Computed values

PET-OMat-S (machine-learned potential) run on Sb3TeS in #13, 2/2 SL finished: volume per atom = 30 Å³ per atom
r²SCAN run on TaMoC2 in #187, 1/1 SL finished: crystal density = 11.43 g/cm³, mean distance to the closest neighbouring atom = 2.215 angstrom, lattice parameter a = 2.976 angstrom, length of lattice vector c = 5.700 angstrom, mean interatomic distance between molybdenum and its 6 nearest neighbouring atoms = 2.197 angstrom, mean interatomic distance between tantalum and its 6 nearest neighbouring atoms = 2.269 angstrom
revTPSS run on TaNbCr4 in #216 finished: electronic density of states near the Fermi level (within about 0.4 eV) = 1.068 states/eV per atom
r²SCAN run on Ti4GaCuZn6 in #10, 1/1 SL finished: volume per atom = 15 Å³ per atom
HSE run on ZrHf2Se in #63 finished: electronic density of states near the Fermi level (within about 0.4 eV) = 0.443 states/eV per atom
r²SCAN run on L12 Ni3Ge finished: electronic density of states near the Fermi level (within about 0.4 eV) = 0.648 states/eV per atom
GGA-PBEsol run on Ta2NiRh in #10, 2/2 SL finished: ΔE_f = -0.3 eV/atom
r²SCAN run on YLuNb2O8 in C2, 1 + 1 superlattice finished: volume per atom = 12 Å³ per atom
HSEsol run on 1T-VTe2 in #164 finished: calculated VBM–CBM gap = 0.0 eV
TM run on CoRuNiAl in #123, 2/2 SL finished: calculated VBM–CBM gap = 0.0 eV
r²SCAN run on ZrTiNb4Cd2 in Pmmm, 2 + 2 superlattice finished: electronic density of states near the Fermi level (within about 0.4 eV) = 1.117 states/eV per atom
PET-OMat-S (machine-learned potential) run on HfTiGe in #125, 2/2 SL finished: volume per atom = 18 Å³ per atom